Calculated properties

Task: estimate the PBEsol result for a Ti dopant on an Al site in AlGa₃P₃Sb (Amm2, orthorhombic) (1 in 4).
Answer: substitutional energy 0.86 eV

Q: What does SevenNet-l3i5 (machine-learned potential) give for an O dopant on a N site in dititanium nitride (P3̄m1, trigonal) (1 in 9)?
A: The substitutional energy is -1.08 eV.

Q: What does PET-OMat-S (machine-learned potential) give for Zn substituting for Fe (site 4 of 4) in Fe4Co5Ni7 (P2/m) (1 in 8)?
A: The substitutional energy is 0.01 eV.

Q: What does PET-OMat-S+D3(BJ) (machine-learned potential) give for a vanadium dopant on a Ga site in beta-gallium selenide (1 in 16)?
A: The substitutional energy is 1.67 eV.

Q: What does r²SCAN+rVV10 give for a Ga dopant on a Sn site in L21 SnNi₂Nb (1 in 8)?
A: The substitutional energy is -0.76 eV.

Task: estimate the PBEsol result for a Mg dopant on a Fe site in D019 GaFe₃ (1 in 18).
Answer: substitutional energy 0.84 eV

Task: estimate the PBEsol result for a Mn dopant on a vanadium site in VZr₂CN₂ (P3m1, trigonal) (1 in 4).
Answer: substitutional energy 1.63 eV

Task: estimate the PBEsol result for a S dopant on a Te site (site 3 of 4) in Cd₄MgSeTe₄ (Cm, monoclinic) (1 in 12).
Answer: substitutional energy -0.85 eV

Task: estimate the r²SCAN result for a Si dopant on a Ga site in Ga₂Cu₃Y (P6₃/mmc, hexagonal) (1 in 12).
Answer: substitutional energy -0.24 eV

Q: What does r²SCAN give for Cd substituting for Zn (site 2 of 3) in Ba2Au3Zn4Sn (C222) (1 in 12)?
A: The substitutional energy is 0.05 eV.

Q: What does LDA give for a Ga dopant on a Sn site in SnRbCsI₆ (F4̄3m, cubic) (1 in 4)?
A: The substitutional energy is 0.34 eV.

Task: estimate the PBEsol result for Gd substituting for La in La2Ir4Sn3Sb (C222) (1 in 6).
Answer: substitutional energy 0.42 eV

Q: What does PBEsol give for Cd substituting for In (next to 2 Sb and 2 Te) in AgIn3Sb2Te2 (P-4m2) (1 in 12)?
A: The substitutional energy is 0.26 eV.

Q: What does PBEsol give for a Hg dopant on a Zn site (8-fold site) in InZn₃Ag₄Sr₂ (C222, orthorhombic) (1 in 9)?
A: The substitutional energy is -0.32 eV.

Q: What does r²SCAN give for a Sb dopant on a Zn site in ZnBa₂O₂Cl₂ (C2/m, monoclinic) (1 in 6)?
A: The substitutional energy is 2.52 eV.

Q: What does WC give for a Sb dopant on an In site in TlSe-type GaInTe₂ (1 in 8) (remark: doubtful: the cell's symmetry or starting geometry may have kept it from a lower structure)?
A: The substitutional energy is 1.31 eV.